HSE06+D3 predicts that H3SeBr (R3m, No. 160) has a G_H of 6.66 GPa, a Hill Young's modulus E_H of 16.94 GPa, an elastic stiffness coefficient c11 of 32.27 GPa, an elastic stiffness coefficient c12 of 12.33 GPa, an elastic stiffness coefficient c13 of 10.63 GPa and an elastic stiffness coefficient c33 of 9.30 GPa.
HSE03 predicts that a Ba2AuP(110) slab (Fm-3m, No. 225) (t_film = 11.0 Å) has a calculated direct band gap of 1.097 eV.
DFT-PBEsol gives Re substituting for Y in fergusonite YNbO4 (C2/c) (1 in 8) a substitution energy of 10.27 eV.
PBEsol+DMFT gives bromine replacing chlorine (BrCl) (3-fold site) in Na2Mn3Cl8 (R-3m, No. 166) (1 of 16 replaced) a largest long-lived d-shell local moment in the paramagnetic state of 4.876 μB and a largest instantaneous d-shell magnetic moment of 4.888 μB.
DFT-PBEsol gives ordered NaGaS0.5Se1.5 (C2, No. 5) a lattice constant a of 11.23 Å, a unit-cell parameter b of 6.610 Å and a lattice parameter c of 6.535 Å.
PET-OMat-S (machine-learned potential) predicts that Cu2GeSSe2 (Cmc21, No. 36) has a lowest zone-center optical phonon frequency (negative if imaginary) of 48.32 cm^-1.
DFT-PBEsol gives lithium replacing nickel (LiNi) in Sc4Ni2ZnGa (R-3m, No. 166) (1 of 8 replaced) a substitution energy of 0.83 eV.
DFT-PBEsol predicts that Ti3Fe5RuGe3 (Imm2, No. 44) has a bulk modulus B of 236 GPa.